## LT-TiPtGe
GW (G0W0 from PBE) results
calculated smallest direct gap: 2.129 eV

## MoSSe (P-6m2)
HSE03 results
calculated smallest direct gap: 1.137 eV

## Sc3Al2B3N8 (Pmm2), lattice parameters set to Ga3Al2B3N8 values
rev-vdW-DF2 results
calculated smallest direct gap: 0.529 eV

## tetragonal SiS2 (I-42d)
DFT-LDA results
calculated smallest direct gap: 2.803 eV

## ordered WSe1.25Te0.75 (P3m1)
PBE+D3(BJ) results
calculated smallest direct gap: 0.585 eV

## TaVO5 (I4mm), lattice parameters set to TaNbO5 values
GGA-PBE results
remark: doubtful: the gap is so narrow that the bands may be crossed or inverted
calculated smallest direct gap: 0.097 eV

## ordered InTe0.25Se0.5S0.25 (P3m1)
DFT-LDA results
calculated smallest direct gap: 0.260 eV

## AlNbO4 (P-4m2)
GW (G0W0 from PBEsol) results
calculated smallest direct gap: 3.575 eV

## WO3 (Pm-3m), -0.8% isotropic strain within the (110) plane
DFT-LDA results
calculated smallest direct gap: 1.590 eV
measured: unstrained WO3 (P21/c): smallest direct gap 3.5 eV (direct optical gap, photoelectrochemical)

## wurtzite AlP (P63mc)
DFT-LDA results
calculated smallest direct gap: 2.264 eV
measured: AlP (zincblende, F-43m): smallest direct gap 3.62 eV (300 K, excitonic gap, photoluminescence)

## Cd3Mg3S4Se2 (P3m1)
HSE06@PBE results
calculated smallest direct gap: 2.062 eV

## NaSi (C2/c), +1.6% isotropic strain within the (001) plane
HSE06@PBE results
calculated smallest direct gap: 1.781 eV